Simulation summary

PBEsol run on lanthanum rhodium germanide LaRh₂Ge₂ in I4/mmm finished: ρ_max/ρ_min over crystal directions = 2.59, phonon-limited resistivity along the most conductive direction at 300 K = 14.89 uOhm cm, resistivity of a square wire of width 8 nm at 300 K = 22.6 uOhm cm, τ_Drude(300 K) = 12.3 fs, ħω_p (PBEsol) = 3.96 eV, phonon contribution to the electrical resistivity at 77 K (Ziman formula) = 4.21 uOhm cm
r2SCAN+rVV10 run on LaTcN2 in P4/mmm (remark: the magnetic order is undecided) finished: largest atomic magnetic moment = 0.28 μ_B, μ0M = 0.00 T, absolute spin polarisation at the Fermi level = 0.0 %, energy by which FM order is favored over the best competing order = -2 meV per magnetic atom
r2SCAN run on magnesium indium nitride Mg₃In₂N in P3̄m1 finished: magnetic moment = 0.0 μB/atom
r2SCAN run on LiZrCu₄ intermetallic in F4̄3m finished: solar absorptivity of a planar surface = 35 %, −Re(ε)/Im(ε) at a wavelength of 633 nm = 0.74, reflectance R at λ = 633 nm = 66 %, visible light transmittance of a film 10 nm thick = 34 %, difference in reflectivity between polarization directions at a wavelength of 633 nm = 0 points, avg. imaginary dielectric constant from band-to-band transitions (800–2500 nm) = 55.0
r2SCAN run on SrMg₂Pd intermetallic in Cmcm finished: average C_abs/V of a small sphere in water (λ = 700–1350 nm) = 4.3 μm² per μm³, average C_abs/V of a small sphere in water (λ = 400–700 nm) = 33.9 μm² per μm³
r2SCAN+rVV10 run on WOSF in C2 finished: magnetic moment = 0.0 μB/atom
r2SCAN run on BaSrBe4N4 in P4/m finished: dω/dP of the highest-frequency Γ-point mode = 10.74 cm⁻¹ per GPa, Gruneisen parameter of the highest-frequency Gamma-point phonon = 1.02, Raman pressure coefficient ∂ω/∂p (highest-frequency Raman line) = 10.74 cm⁻¹ per GPa, lowest Grüneisen coefficient of Brillouin-zone-centre vibrations with frequencies exceeding 50 cm⁻¹ = -0.12, bulk modulus under hydrostatic pressure = 97 GPa, highest zone-centre vibrational wavenumber excluding the longitudinal-optical (LO) shift = 1030 cm^-1
PBEsol, Reuss's bound at 300 K run on calcium ruthenium phosphide CaRu₂P₂ in I4/mmm finished: BR (300 K, PBEsol) = 103.1 GPa
r2SCAN run on Li₂SrHg intermetallic in Fm3̄m finished: magnetic moment = 0.2 μB/atom
r2SCAN run on Na₃AsS₄ in Cmc2₁ finished: static dielectric constant ε0 = 7
the Bethe-Salpeter equation (on r2SCAN's bands) run on potassium sodium gallium hydride KNaGa₂H₈ in R3̄m finished: total oscillator strength density of the lowest-lying bright exciton = 11.82 per nm³, ΔEST = 473.9 meV, oscillator strength f of the lowest-energy bright exciton, maximized over light polarization = 17.7 per nm³, Bethe-Salpeter binding energy Eb of the first singlet exciton = 0.896 eV, E(first bright exciton) − E(S1) = 153 meV, energy spacing from the lowest singlet exciton (S1) to the first nondark one = 153 meV
r2SCAN run on SrAcAlO4 in I4mm finished: hydrostatic piezoelectric charge coefficient = 6.1 pC/N, minimum principal piezoelectric strain coefficient for a field along the polar axis = -9.3 pC/N, maximum shear-mode piezoelectric charge coefficient = 26.2 pC/N, k²_max (thickness-shear mode) = 14.5 %
r2SCAN+rVV10 run on monoclinic LaS₂ finished: crystal density = 4.88 g/cm³, formation energy ΔEcp relative to the most competing phases = -12 meV atom⁻¹, crystal binding energy relative to isolated atoms = 5.64 eV atom⁻¹ [lab value: LaS2 (cubic): density = 4.83 g/cm³; LaS2 (phase not stated): cohesive energy = 377.81 kcal/mol]
r2SCAN run on Hf₅Se₂S₁₃ in P2₁/m finished: effective mass of electrons = 0.38 m_0
r2SCAN run on Li2Mo3Ir15 in C2/m finished: volume per atom = 14 Å³ per atom
r2SCAN+rVV10 run on AgNO₃ in R3̄c finished: formation energy = -0.3 eV atom⁻¹ [lab value: AgNO3 (Pbca): formation enthalpy = -124.4 kJ/mol, or -0.2579 eV/atom (298 K)]